{"compound": "Pb2CdTe3", "space_group": "Immm", "method": "PET-OMat-S (machine-learned potential)", "remark": "without LO-TO splitting", "highest optical phonon frequency at Γ [cm^-1]": 106}
{"compound": "Na2AgPO4", "space_group": "#121", "method": "SevenNet-0 (machine-learned potential)", "remark": "without LO-TO splitting", "highest optical phonon frequency at Γ [cm^-1]": 941}
{"compound": "MnFe2Ni3", "space_group": "#38", "method": "GGA-PBEsol", "remark": "without LO-TO splitting", "highest optical phonon frequency at Γ [cm^-1]": 305}
{"compound": "Cu2TeBr6", "space_group": "#148", "method": "PET-MAD-S 1.6+D3(BJ) (machine-learned potential)", "remark": "without LO-TO splitting", "highest optical phonon frequency at Γ [cm^-1]": 207}
{"compound": "TiMo6", "space_group": "#69", "method": "MACE-MPA-0 (machine-learned potential)", "remark": "without LO-TO splitting", "highest optical phonon frequency at Γ [cm^-1]": 228}
{"compound": "CoNi2Zn", "space_group": "#139", "method": "MACE-MPA-0 (machine-learned potential)", "remark": "without LO-TO splitting", "highest optical phonon frequency at Γ [cm^-1]": 253}
{"compound": "Y2Rh2Au", "space_group": "#127", "method": "MACE-MPA-0 (machine-learned potential)", "remark": "without LO-TO splitting", "highest optical phonon frequency at Γ [cm^-1]": 188}
{"compound": "Ba4CaAg", "space_group": "P4/mmm", "method": "PET-OMAD-S (machine-learned potential)", "remark": "without LO-TO splitting", "highest optical phonon frequency at Γ [cm^-1]": 117}